Computed values

RaGa2Te4 [I422] was studied in r2SCAN+rVV10, where its computed smallest direct gap equals 1.15 eV and its computed energy gap including spin-orbit interaction equals 0.61 eV.
Zn2Mn(AsO4)2 [P-1] was studied in HSE06, where its computed smallest direct gap equals 3.07 eV.
Within r2SCAN+rVV10, AgPbInCl6 [P-31c] is found to have a computed smallest direct gap of 2.65 eV and a computed energy gap including spin-orbit interaction of 2.28 eV.
Within HSE06, K2AlF5·H2O [Cmcm] is found to have a computed smallest direct gap of 8.35 eV and a computed energy gap including spin-orbit interaction of 8.35 eV.
C16H17N3O2 [P-1] was studied in HSE06, where its computed smallest direct gap equals 4.91 eV and its computed energy gap including spin-orbit interaction equals 4.89 eV.
Within HSE06, YHBr2 [R3m] is found to have a computed smallest direct gap of 4.64 eV and a computed energy gap including spin-orbit interaction of 4.56 eV.
Fe2PdBr6Cl2 [P-3] was studied in HSE06, where its computed smallest direct gap equals 2.34 eV.
Within HSE06, Li3Pa2ZrSe6 [C2/m] is found to have a computed smallest direct gap of 0.35 eV.
SrSc4Si5O17 [P21/m] was studied in HSE06, where its computed smallest direct gap equals 6.60 eV and its computed energy gap including spin-orbit interaction equals 6.48 eV.
CsC4O3SF9 [P21] was studied in r2SCAN+rVV10, where its computed smallest direct gap equals 6.29 eV.
Cs2ThBr2Cl4 [C2/m] was studied in HSE06, where its computed smallest direct gap equals 5.81 eV, its computed energy gap including spin-orbit interaction equals 5.71 eV and its computed SOC-corrected minimum direct gap equals 5.71 eV.
Within HSE06, Cs2PuBr4 [I4/mmm] is found to have a computed smallest direct gap of 0.90 eV.
Within HSE06, MgFe3Cr2V(PO4)6 [P1] is found to have a computed smallest direct gap of 1.76 eV.
Ra2CdAs2 [Cmc21] was studied in HSE06, where its computed smallest direct gap equals 0.73 eV, its computed energy gap including spin-orbit interaction equals 0.65 eV and its computed SOC-corrected minimum direct gap equals 0.65 eV.
Within r2SCAN+rVV10, BaMnSe3 [C2/c] is found to have a computed smallest direct gap of 0.16 eV.
Within HSE06, Li3Ce2USe6 [C2/m] is found to have a computed smallest direct gap of 1.01 eV.